DFT results

compound & case & theory & remark & CQ(¹⁷O) [MHz] & spin density integrated over the atom's Voronoi cell [electrons] \\
\hline
α-quartz silicon dioxide & substitutional Al impurity at the Si site complexed with a F interstitial defect, charge +1, spin 1/2, about C1 symmetry, nucleus: O with 1 Si at 1.62 Å and 1 Al at 1.69 Å, 2.63 Å from the atom with the most spin & r2SCAN on HSE06 geometries & a lower, rearranged state exists; HSE06, which gave the structure, may spread the hole too far & 4.88 & 0.251 \\
baddeleyite-type hafnium dioxide & oxygen divacancy, charge -1, spin 1/2, on the O site with 4 Hf at a mean 2.20 Å and the O site with 4 Hf at a mean 2.20 Å, about Ci symmetry, nucleus: O with 3 Hf at 2.03 to 2.11 Å, 3.6 Å from the atom with the most spin, mean of 2 alike & r2SCAN on HSE06 geometries & - & 0.65 & 0.033 \\
alpha-aluminium oxide & substitutional Cu impurity at the Al site, charge -1, spin 1/2, about C1 symmetry, nucleus: O with 3 Al at 1.80 to 1.92 Å and 1 Cu at 2.16 Å, 2.16 Å from the atom with the most spin & r2SCAN on HSE06 geometries & - & 2.40 & 0.020 \\